DFT results

AlMg3Sc4 (P4/mmm), Al_Mg^{×} defect (14-fold site), 32-atom supercell, elemental reference states
functional: PET-OMat-S (machine-learned potential)
formation energy: -0.91 eV